DFT results

AsCl5 [No. 14], constrained to the SbCl5 lattice / HSE06+D3 / electron band mass 1.44 m_0
Fr2NiH4 (francium nickel hydride) [No. 139], at 4.5 GPa / LDA / electron band mass 0.41 m_0
MoAg2LiO3F3 [No. 146] / PBEsol / electron band mass 2.25 m_0
Bi2Te3 (bismuth telluride) [No. 11] / optB88-vdW / electron band mass 0.12 m_0; vs measured: Bi2Te3 (tetradymite, R-3m): electron mass = 0.58 m_e (density-of-states)
Ba2LaBiO6 (barium lanthanum bismuth oxide) [No. 148] / PBEsol / electron band mass 0.52 m_0
YLu2TaO7 [Cmcm], +0.75% biaxial strain in the (001) plane / PBEsol / electron band mass 1.08 m_0
Ca2CPNIBr [No. 6] / HLE17 (remark: doubtful) / electron band mass 2.63 m_0
C3H9In [No. 86], at 3 GPa / LDA / electron band mass 0.82 m_0
C5H8O3 [No. 15] / r2SCAN+D4 / electron band mass 3.25 m_0
Sn5SiN8 [No. 166], constrained to the Sn5GeN8 lattice / AM05 (remark: doubtful: the gap is so narrow that the bands may be inverted) / electron band mass 0.11 m_0
MgCd2Zn3Te6 (magnesium cadmium zinc telluride) [No. 8] / PBEsol / electron band mass 0.09 m_0
C16H10CdN4O2 [No. 2] / r2SCAN+D3(BJ) (remark: doubtful) / electron band mass 5.63 m_0
Y2Zr2Se7 (yttrium zirconium selenide) [No. 12] / r2SCAN / electron band mass 0.98 m_0
CdLaSbS [No. 166] / r2SCAN / electron band mass 0.14 m_0
Ga5In3Se5S3 [No. 156], (0001)-plane biaxial strain: +1.5%, cell clamped out of plane / rev-vdW-DF2 / electron band mass 0.10 m_0
SnGeO3 [No. 162] / rev-vdW-DF2 / electron band mass 0.47 m_0